Computed values

CaSbO$_3$ in C2/m, No. 12 by MACE-MPA-0 (machine-learned potential) -> enthalpy of formation -2.2 eV atom⁻¹
CrGaB2O6 in R-3, spins up-up-down by AM05 -> maximum local spin moment 2.400 μB, total energy with respect to the solution started from parallel spins 0.840 meV per Cr atom
NaAlAs in C2/m by PET-MAD-S 1.6 (machine-learned potential) (remark: without LO-TO splitting) -> ω$_{max}$(Γ) 370 cm⁻¹
Mg$_3$Ru$_2$In$_2$ in R$\bar{3}$m, No. 166 by hybrid DFT (HSE06) -> enthalpy of formation -0.2 eV atom⁻¹
ordered SrCd$_{0.5}$Zn$_{0.5}$OSe in P3m1, No. 156 by MACE-MPA-0 (machine-learned potential) -> V/N 22 Å^3/atom
Mo$_2$WMn$_6$Si$_3$ in C2/m, No. 12 by HISS -> calculated electronic band gap 0.0 eV
TiNiC$_2$ in P4/nmm, No. 129 by hybrid DFT (HSE06) -> D(E) averaged from about 0.2 eV below to about 0.2 eV above E$_F$ 0.249 states/eV per atom
LaRhPdSbAs in P4/nmm, No. 129 by PET-OMat-S (machine-learned potential) -> enthalpy of formation -1.0 eV atom⁻¹
Ir$_3$Co$_4$ in Immm, No. 71, P = 3 GPa by DFT-LDA -> total magnetic moment per atom 0.4 μ_B/atom
NaPrRuH6 in F-43m by SevenNet-0 (machine-learned potential) -> compression modulus 55 GPa
Zr$_4$FeAl$_2$O in P$\bar{3}$m1, No. 164 by PBEsol+DMFT -> largest long-lived d-shell local moment in the paramagnetic state 0.245 μB, largest equal-time local magnetic moment of any d shell 1.716 μB, quasiparticle mass enhancement 1.073
Nb2Co2GaSb in I-42d by hybrid DFT (HSE06) -> calculated electronic band gap 1.3 eV